Mo3MnGa2C2 (P3m1), (11-20) surface, 6.0 Å film
functional: r²SCAN
mean distance to the nearest neighbour: 2.166 Å
distance between the film's outermost nuclei: 4.836 Å
shortest distance between two atoms: 1.952 Å

tetragonal MnSiSm(100) (P4/nmm), film thickness 5.9 Å
functional: GGA-PBEsol
mean distance to the nearest neighbour: 2.534 Å
distance between the film's outermost nuclei: 4.494 Å
shortest distance between two atoms: 2.309 Å